Computed values

Compound, System, Functional, Remark, Vertical ionisation energy (VIE) [eV], Adiabatic ionisation potential (AIP) [eV], EA_ad [eV], Vertical photodetachment energy of the anion [eV]
gaseous Ti(NMe2)(OH)3, name: (dimethylamido)trihydroxotitanium, r²SCAN-D4//ωB97X-D3(BJ), not checked against measurements, 8.11, 7.32, 0.07, 0.67